Computed values

[GGA-PBEsol] orthorhombic ordered In0.75Ga0.25As (No. 38), Ge replacing Ga (Ge_Ga), 1/4 substitution (remark: doubtful): energy of substitution = 1.0 eV
[DFT-LDA] trigonal In3AlAs2Sb2 (No. 156), Te replacing Sb (Te_Sb) (site 2 of 2), 1/8 substitution (remark: doubtful: it includes the strain energy of another functional's geometry): energy of substitution = 0.0 eV
[HSE06 hybrid DFT] triclinic Cu2C3S3 (No. 2), Sb replacing C (Sb_C) (site 1 of 3), 1/12 substitution (remark: doubtful: it includes the strain energy of another functional's geometry): energy of substitution = 3.0 eV
[r2SCAN meta-GGA] hexagonal Zr5Ga4 (No. 193), Hg replacing Ga (Hg_Ga) (8-fold site), 1/16 substitution: energy of substitution = 1.2 eV
[r2SCAN meta-GGA] rhombohedral CdHg3STe3 (No. 160), Cu replacing Cd (Cu_Cd), 1/4 substitution: energy of substitution = 1.1 eV
[HSE06 hybrid DFT] MgCd6ZnSe8 (P-42m), Sb substituting for Se (next to 3 Cd and 1 Mg), 1 in 16 (remark: doubtful): energy of substitution = 2.8 eV
[PET-OMat-S (machine-learned potential)] monoclinic Ba2SiTe4 (No. 11), La replacing Ba (La_Ba) (site 2 of 2), 1/8 substitution: energy of substitution = 0.6 eV
[GGA-PBEsol] cubic PdAl2 (No. 225), Zr replacing Al (Zr_Al), 1/16 substitution: energy of substitution = 0.8 eV
[rVV10] trigonal HfTi4Se8Te2 (No. 164), Al replacing Ti (Al_Ti) (site 1 of 2), 1/12 substitution: energy of substitution = 1.6 eV
[PET-OMAD-S (machine-learned potential)] sulphotsumoite (Bi3Te2S), Ru replacing Bi (Ru_Bi) (next to 3 S), 1/18 substitution (remark: doubtful: it includes the strain energy of another functional's geometry): energy of substitution = 0.8 eV
[GGA-PBEsol] monoclinic Ba2Hf3O8 (No. 12), P replacing O (P_O) (site 1 of 3), 1/16 substitution: energy of substitution = 6.4 eV
[PET-OMat-S (machine-learned potential)] hexagonal FeCoAs (No. 189), Mn replacing Fe (Mn_Fe), 1/9 substitution: energy of substitution = -0.4 eV
[BLYP] Cd8S5Te3 (Cm), N substituting for S (site 5 of 5), 1 in 10 (remark: doubtful: it includes the strain energy of another functional's geometry): energy of substitution = 3.3 eV
[mBEEF] Ni2Ge (P63/mmc), Zr substituting for Ni (14-fold site), 1 in 24 (remark: doubtful: it includes the strain energy of another functional's geometry): energy of substitution = -0.2 eV
[GGA-PBEsol] hexagonal Hf5Si3 (No. 193), Pb replacing Si (Pb_Si), 1/12 substitution: energy of substitution = 2.3 eV
[GGA-PBEsol] rhombohedral YAgAl4Ge2 (No. 166), Pb replacing Ag (Pb_Ag), 1/4 substitution: energy of substitution = 2.5 eV